DFT results

| compound | space group | case | method | remark | result |
|---|---|---|---|---|---|
| SnGeS4 | Cmmm | - | DFT (PBEsol) | - | near-Fermi-level density of states (DOS, window half-width ≈ 0.2 eV) 0.166 states/eV per atom |
| TaNbP2 | Imm2 | ε_biax = +3% in the (100) plane | PET-OMat-S+D3(BJ) (machine-learned potential) | without LO-TO splitting | maximum zone-center phonon frequency (no LO-TO splitting) 381 1/cm |
| K3Eu2AuAs2 | P6_3/mmc | - | PBE+U | - | E_form -0.5 eV/atom |
| MoRuSi | F-43m | lattice fixed to that of MoCoSi | DFT (PBEsol) | - | computed energy band gap 0.0 eV |
| SrPbGe2O6 | P4/mmm | +1.5% uniaxial strain along [001] | DFT (PBEsol) | - | near-Fermi-level density of states (DOS, window half-width ≈ 0.2 eV) 0.012 states/eV per atom; energy difference ΔE with respect to the unstrained lattice 1.657 meV per atom; stress along the uniaxial loading direction (positive for tension) 3.257 GPa |
| SnSSe | - | sheet | r2SCAN meta-GGA | doubtful | ionization potential 6.2 eV |
| Ta8Nb2C5 | C2/m | +4.5% uniaxial strain along [100], other dimensions held | PET-OMat-S (machine-learned potential) | - | energy difference ΔE with respect to the unstrained lattice 33.31 meV per atom; stress along the uniaxial loading direction (positive for tension) 16.23 GPa |
| GeSiO4 | Cm | ε_biax = -2% in the (100) plane | HSE06@PBE | - | computed minimum vertical band gap 6.293 eV |
| MgZrO3 | P4mm | - | PBE+D3(BJ) | - | density 3.800 g/cc; mean nearest-neighbor separation 2.008 angstrom; length of lattice vector a 3.892 angstrom; c-axis lattice parameter 4.716 angstrom; Zr-site bond length averaged over the 5 nearest neighbours 2.034 angstrom |
| Pb2ZrTiO6 | Amm2 | - | rSCAN | - | computed energy band gap 3.1 eV |
| Cd2In | I4/mmm | - | SCAN | - | near-Fermi-level density of states (DOS, window half-width ≈ 0.2 eV) 0.324 states/eV per atom; ⟨v_F⟩ 12.49 10⁵ m/s |
| ThGe2 | I41/amd | -1.5% biaxial strain in the (001) plane | revTPSS | - | near-Fermi-level density of states (DOS, window half-width ≈ 0.2 eV) 0.467 states/eV per atom |
| TlInP2 | P4/mmm | - | MACE-MPA-0 (machine-learned potential) | - | lowest ω_opt(Γ) (< 0 if imaginary) -114.5 1/cm |
| Cu2PbZrTe4 | Pm | - | HSEsol | - | computed minimum vertical band gap 0.406 eV |
| YAl5N6 | P-3m1 | at 4 GPa | r2SCAN meta-GGA | - | volumetric strain -1.563 % |
| Ni8GeSi7 | Cm | - | DFT (PBEsol) | - | E_form -0.6 eV/atom |